Calculated properties

We ran r²SCAN+D3(BJ) on Sb2N4Se3S (Cm) and found that its ΔHf is -0.11 eV atom⁻¹.